Simulation summary

r2SCAN+rVV10 run on NiRh3Se8 in No. 12 finished: unscreened free-carrier plasma energy ħω_p = 3.59 eV, unscreened plasma energy (minimum over polarisation directions) = 3.00 eV, lowest plasmon energy = 21.51 eV, percentage of solar radiation absorbed by an opaque slab = 44 %, VLT (10 nm film) = 26 %, hyperbolic window width = 0.00 eV